Calculated properties

| Formula | Space group | Case | Theory | Remark | Result |
|---|---|---|---|---|---|
| otherwise H-terminated Si(001)-2×1 | - | band of the Si-Si stretch of SiH3 bonded to Si (one mode per cell) at the reacting site after the step Si2H6(g) → Si2H5* + H* (at the two atoms of one dimer (bare Si and bare Ge)), supercell cross-section 2.4 nm² | rev-vdW-DF2 | the product may have lower forms | harmonic wavenumber 427 cm-1 |
| amorphous In-Ga-Zn-O (In:Ga:Zn = 2:1:1) | - | Ga atom (bonded to 4 O; 2.34 Å from the defect) at interstitial H (charge -1; as a hydroxyl; nearest metals Ga at 2.3 Å, Ga at 2.4 Å, Zn at 2.6 Å, Zn at 2.6 Å and Zn at 2.6 Å) | LAK on r2SCAN geometries | such values missed their lab check; a learned potential made the glass; it may ionize in a larger cell; metals trap two of the electrons, and in HSE06 such forms are almost never as stable as charge +1 | quadrupole coupling C_Q of ⁷¹Ga 20.5 MHz |
| (Mg, F) co-doped anatase TiO<sub>2</sub> (1 Mg_Ti + 2 F_O in 16 f.u.) | - | stress-free C2 structure, lowest-energy arrangement identified | r2SCAN+rVV10 | not checked against measurements | effective coordination number of Ti 5.9; largest displacement of Ti from its ideal site 0.15 Å; largest displacement of O from its ideal site 0.09 Å; largest displacement of F from its ideal site 0.06 Å |
| amorphous InGaZnO<sub>4</sub> | - | Ga atom (bonded to 4 O; 3.89 Å from the defect) at an O vacancy holding one H (charge -1; as H on metal; the missing O was bonded to 2 Ga and 1 Zn; nearest metals In at 2.0 Å, In at 2.1 Å, In at 2.4 Å, Ga at 2.8 Å and Ga at 3.5 Å) | LAK on r2SCAN geometries | such values missed their lab check; a learned potential made the glass; it may ionize in a larger cell; metals trap two of the electrons, and in HSE06 such forms are almost never as stable as charge +1 | quadrupole coupling C_Q of ⁷¹Ga -26.0 MHz |
| gas-phase reaction SiCl(CH3)3 + cyclo[OSiH2OSiH2] → Si(CH3)3(OSiH2OSiH2Cl) | - | second reactant: a molecular model of a siloxane ring of two Si; surface modeled: silica | CCSD(T)//ωB97X-D3(BJ) | not checked against measurements | activation enthalpy at 298 K (from separated reactants, singlet path) 73.7 kJ/mol |
| 4H-SiC | P63mc | interstitial C next to interstitial F, 4H polytype, charge -2, spin 1/2, about Cs symmetry, nucleus: C with 4 Si at 1.86 to 1.95 Å, 2.74 Å from the atom with the most spin, mean of 2 alike | HSE06 | - | isotropic ¹³C hyperfine coupling a 11.8 MHz; axial ¹³C hyperfine coupling b (A∥ = a + 2b) 1.44 MHz; net spin on the atom (in its Voronoi cell) 0.014 electrons; net s spin on the atom (in its PAW sphere) 0.002 electrons; net p spin on the atom (in its PAW sphere) 0.006 electrons |
| gas-phase reaction Ag(NEt2) → Ag(NHEt) + C2H4 | - | - | transition-state theory on r2SCAN-D4//PBE0-D3(BJ) | not checked against measurements; the program warned about an electronic state | log10 of the high-pressure rate constant in s⁻¹ (200 °C) -7.7; log10 of the high-pressure rate constant in s⁻¹ (300 °C) -4.0; log10 of the high-pressure rate constant in s⁻¹ (400 °C) -1.3 |
| clean m-HfO<sub>2</sub>(001) | - | C atom (bonded to 2 H, C and S) of intact adsorbed EtSH, surface coverage 0.95 nm⁻² | r2SCAN+rVV10 | the surface is metastable, as it has a lower form; at best metastable, as a reacted form is lower | bond length C-H 1.09 Å; bond length C-C 1.52 Å; bond length C-S 1.83 Å; height above the adsorbate-free surface's top heavy atom 2.4 Å |